Calculated properties

An O atom (bonded to 2 In and 1 Ga; 3.61 Å from the defect) at interstitial H (charge -1; as a hydroxyl; nearest metals Ga at 2.4 Å, Ga at 2.4 Å, Ga at 2.6 Å, In at 2.9 Å and In at 3.1 Å) in amorphous ternary oxide containing indium and gallium in a mole ratio of 1 to 1 was studied in HSE06 on r2SCAN geometries (remark: such values missed their lab check; a learned potential made the glass; it may ionize in a larger cell; metals trap two of the electrons, and in HSE06 such forms are almost never as stable as charge +1; includes a lasting rearrangement of the glass; the sign means little, as η is near 1), where its quadrupole coupling C_Q of ¹⁷O equals 6.00 MHz. Within r²SCAN, the point defect Zr$_\text{Sn}$ in cassiterite (SnO$_{2}$) (net charge 0 e) (remark: such values missed their lab check, which had only other elements) is found to have an initial-state Sn 3d binding-energy shift from the perfect crystal (mean over 2 atoms 3.2 Å from the defect's centre) of -0.01 eV and an initial-state Sn 3d binding-energy shift from the perfect crystal (mean over 3 atoms 3.7 Å from the defect's centre) of -0.01 eV. Zr on Si's site in α-quartz SiO2 (P3221) (net spin 0 μB at charge 0 and 1 μB at charge -1) was studied in DD-r2SCAN + one-dimensional multiphonon theory with HSE06 coupling (remark: the same atoms are lower as another defect; from an extrapolated curve; such values missed their lab check badly, and real capture can be far faster), where its direct multiphonon capture cross-section at 300 K (electron capture at charge 0) equals 4.9e-14 cm². A freestanding 3.1 nm thick membrane with (100) surface orientation, made of cubic CoSi$_{2}$ (Fm$\bar{3}$m) (atomic layers: 23, termination: Si on both faces) was studied in PBEsol on rescaled r2SCAN geometries, where its density of states at the Fermi level equals 0.361 states/(eV atom). Within HISS, v$_\text{Si}$-v$_\text{Si}$ in 4H-SiC (h-site Si next to h-site Si, N↑ − N↓ equivalent to 6 μB with defect charge -2 and 5 μB with defect charge -3, not the ground-state form but a metastable one at charge -2) (remark: the same atoms are lower as another defect; the spin is unsure; the pair isn't bound at some charges; such values missed their lab check) is found to have a relaxation energy (charge -2, from the geometry of charge -3) of 0.35 eV, a Huang Rhys factor (charge -2, from the geometry of charge -3) of 5.8, an effective phonon energy (charge -2, along the -2/-3 configuration coordinate) of 50 meV, a relaxation energy (charge -3, from the geometry of charge -2) of 0.35 eV, a Huang Rhys factor (charge -3, from the geometry of charge -2) of 5.7 and an effective phonon energy (charge -3, along the -2/-3 configuration coordinate) of 52 meV. Within LAK on r2SCAN geometries, an O atom (bonded to 2 In and 1 Zn; 3.59 Å from the defect) at an O vacancy holding one H (charge +1; as H on metal; the missing O was bonded to 2 Ga and 1 Zn; nearest metals Ga at 1.8 Å, Ga at 2.1 Å, Zn at 2.7 Å, In at 3.6 Å and In at 3.9 Å) in InGaZnO$_{4}$ (amorphous, low density, 5.24 g/cm³) (remark: such values missed their lab check; a learned potential made the glass) is found to have a quadrupole coupling C_Q of ¹⁷O of 3.34 MHz. Within PBEsol + defect scattering theory, Zr on Al's site in NiAl (Pm-3m) (remark: not checked against measurements) is found to have a residual resistivity in the dilute limit of 8.12 μΩ cm per at.%. Within optB88-vdW//rev-vdW-DF2, CHCHCHCHCC* + O* → CHCCHCHCC* + OH* on Mo(110) (remark: not checked against measurements) is found to have a reaction energy (each species adsorbed separately) of 0.19 eV. Within a mean-field microkinetic model on optB88-vdW//rev-vdW-DF2 (worse than guessing on published processes), thermal ALD of Ir on Ir(111) using Ir(acac)(CO)2 and (CH3)2NNH2 (doses: 10 Pa for 2 s then 100 Pa for 10 s, with 5 s purges, acac: acetylacetonate) (remark: this model missed its lab check; the model has no sink for the precursor's carbon, so any that stays limits growth; self-limited growth, with solid C favoured) is found to have a net Ir growth per cycle (300 °C) of 3.0 atoms/nm². The etch step (*Si)GeCl3 + *Si-Cl → *Si-*Si + GeCl4(g), where the two that stay were already bonded before the step (GeCl4 leaving, with a neighbour's Cl; once the site has reacted with 2 Cl2; Ge in place of the reacting Si atom) on (2×1) Si(100) with Cl on every dimer atom, one each (1.18 nm² surface cell) was studied in HSE06-D3(BJ)//r2SCAN+rVV10 (remark: r2SCAN+rVV10 missed its lab check on desorption; includes the strain of a crowded layer), where its reaction energy (to the separated products) equals 0.20 eV. Si surface vacancy on C49 ZrSi$_{2}$(130) (Si-terminated) (unreconstructed, termination with the lowest surface energy) was studied in GGA-PBEsol (remark: the same calculation in r2SCAN missed its lab check on pure metals' adatoms; this ideal face wouldn't be stable in equilibrium), where its migration barrier (along [001]) equals 0.24 eV. an isolated Al adatom on clean Ta-terminated θ-TaN(0001) was studied in r2SCAN+rVV10 (remark: this method missed its lab check on metal adatoms; the program warned about an electronic state; the slab's magnetism may be an artefact), where its adsorption energy from the free atom (negative if bound) equals -4.177 eV. Within rev-vdW-DF2, lone lead atom on a free-standing one-layer 1H-NbS$_{2}$ membrane with one missing S atom in the top face (at the site where it settles coming from above) (remark: the same calculation in r2SCAN+rVV10 missed its lab check) is found to have a height above the sheet's mid-plane of 2.65 Å. gaseous TaMe5 was studied in PBE0-D3(BJ), where its shortest Ta-C distance (centre to ligand) equals 2.135 Å, its longest Ta-C distance (centre to ligand) equals 2.163 Å, its intrinsic atomic orbital charge on the central Ta equals 1.59 e and its Bader charge on the central Ta equals 2.37 e. Within r2SCAN-D4/SMD//B3LYP-D4, aqueous Si-O scission with HF as the etching species (SiF$_{3}$-OSi(OH)$_{2}$F cluster for SiO$_{2}$) (3 added explicit waters, c(etchant) = 1 mol/L, along the associative path) (remark: this method missed its lab check) is found to have a Gibbs energy barrier at 25 °C (largest rise from the reactants or any minimum reached first) of 22.4 kJ/mol and a log10 of the Eyring rate per bond in s⁻¹ (25 °C, 1 mol/L of etchant) of 8.9. Within PBEsol ΔSCF on r2SCAN geometries, the point defect H$_\text{i}$ in sapphire (Al$_{2}$O$_{3}$) (charge +1, atom: Al with 6 O at 1.77 to 2.18 Å, 2.0 Å from the defect) (remark: such values missed their lab check, which had only other elements) is found to have a core-level Al 2p binding-energy shift (relative to the perfect crystal) of 0.69 eV. interstitial H near the SiO$_{2}$/4H-SiC interfaces on both polar faces (2.4 Å into the 4H-SiC from interface 2, the C face, (000-1), of 4H-SiC against SiO2, bonded to 1 C + 1 Si at charge +1, bonded to 1 C at charge -1) was studied in HISS (remark: one site in one model; shallow levels aren't counted), where its stable charge with the Fermi level at the VBM of 4H-SiC equals 1 e and its stable charge with the Fermi level at the CBM of 4H-SiC equals -1 e. the elementary step HCOOH* → HCOO* + H* on CO-covered Rh(111) with 6.0 preadsorbed CO per nm² (surface cell area 1.01 nm²) was studied in harmonic transition-state theory on optB88-vdW//rev-vdW-DF2 (remark: the same calculation in rev-vdW-DF2 missed its lab check on clean surfaces' barriers), where its log10 of the forward rate constant in s⁻¹ (200 °C) equals 7.7, its log10 of the forward rate constant in s⁻¹ (300 °C) equals 8.4, its log10 of the forward rate constant in s⁻¹ (400 °C) equals 9.0 and its log10 of the backward rate constant in s⁻¹ (300 °C, per site at unit coverages) equals 5.2. The reaction [C4H9S]* + HfCp(NMe2)3 → NMe2* + [C4H9S]Hf(C5H5)(NMe2)2* (HfCp(NMe2)3 = (cyclopentadienyl)tris(dimethylamido)hafnium) at a full inhibitor layer of diethyl sulfide (bound by Et2S → C4H9S* + ½ H2; 2.7 per nm²) on clean (111) facet of Cu (1.48 nm² supercell) was studied in rev-vdW-DF2//r2SCAN+rVV10 (remark: not checked against measurements; an unconfirmed saddle), where its transition-state energy (relative to the separated reactants) equals 1.60 eV and its activation barrier (from the adsorbed state) equals 2.25 eV. The reaction Hacac → acac* + H* (by O-H scission, opening one of the surface's Si-N bonds; Hacac = acetylacetone (enol)) on amorphous Si$_{3}$N$_{4}$ surface with 4.3 NH$_{2}$ nm⁻² and 4.3 NH nm⁻² (1.16 nm² supercell) was studied in r2SCAN+rVV10 (remark: this method missed its lab check on barriers; its edge-sharing tetrahedra may be unusually reactive; one patch of a glass that a learned potential made; the slab has a lower form), where its activation barrier (from the adsorbed state) equals 0.30 eV and its transition-state energy (relative to the separated reactants) equals -0.42 eV. a 3-atom Ru cluster on bare α-MoO3(010) (lowest form found, unreacted with the surface) was studied in r2SCAN+rVV10 (remark: this method missed its lab check; may include a change of the surface itself; an atom lies within the surface), where its energy to detach one atom as an isolated adatom equals 0.90 eV. the reaction SFBr(g) → SBr(g) + F(g) was studied in r2SCAN-D4//ωB97X-D3(BJ) (remark: not checked against measurements), where its bond dissociation energy at 0 K equals 3.41 eV. Interstitial Cu in MgO (Fm-3m) (charge +1, no free-carrier scattering, 1e20 defects/cm³) was studied in r2SCAN + T-matrix and Boltzmann transport (remark: this method missed its lab check on dopants that give free carriers; the defect's scattering is probably a little low; may not be converged in the phonon mesh; rough, as an atom is too loosely held to be harmonic), where its lattice thermal conductivity at 300 K (free paths limited by boundaries to 20 nm) equals 14.5 W/(m K), its lattice thermal conductivity at 300 K (free paths limited by boundaries to 100 nm) equals 21.3 W/(m K) and its lattice thermal conductivity at 300 K (free paths limited by boundaries to 1000 nm) equals 27.3 W/(m K). Within rev-vdW-DF2 on r2SCAN+rVV10 geometries, one Kr atom in hydrogen-free a-SiOC containing 9 at.% carbon (Si$_{42}$C$_{10}$O$_{64}$ cell) (min.-energy site, 1 cell, d(center–nearest atom) = 3.57 Å in pristine glass, min. contact d(Kr···O) = 3.57 Å) (remark: not checked against measurements; the glass is a bond-switching model) is found to have a solution energy (from the free gas, negative if bound) of -0.32 eV.